Formula  Symmetry  Method  Mean atomic volume [Å^3/atom]
BePdS2  P-4m2  r2SCAN  16.6
ZnSi2O5  Cccm  r2SCAN  14.5